Computed values

amorphous InGaZnO4 generated with a cooling rate of 3 K/ps, O atom (bonded to 1 In, 1 Ga and 1 Zn; 2.93 Å from the defect) at interstitial H (charge +1; as a hydroxyl; nearest metals Ga at 2.5 Å, Ga at 2.5 Å, In at 2.7 Å, In at 2.7 Å and In at 3.0 Å) by HSE06 on r2SCAN geometries (remark: such values missed their lab check; a learned potential made the glass) => NQCC C_Q for ¹⁷O 5.41 MHz